Within r2SCAN, Sr6Au2In intermetallic (Immm, #71) is found to have a mean Bader basin volume (Sr) of 26.8 Å³, a mean Bader basin volume (Au) of 46.1 Å³ and a mean Bader basin volume (In) of 67.8 Å³.
Rb2PuO2Cl4 (C2/m, #12) was studied in r2SCAN+U, where its sizes of spin moments (with spin-orbit coupling, Pu) equals 1.51 μB and its net spin moment (with spin-orbit coupling) equals 1.88 μB per formula unit.
Within r2SCAN, TiPd8Al2 intermetallic (C2/m, #12) is found to have a volume of 14.7 Å³ per atom.
Within r2SCAN, La2MgZn6 (P-3m1) is found to have a states at the Fermi level per eV per atom of its element (La 5d) of 1.56, a states at the Fermi level per eV per atom of its element (La 4f) of 0.13 and a states at the Fermi level per eV per atom of its element (Zn 3d) of 0.009.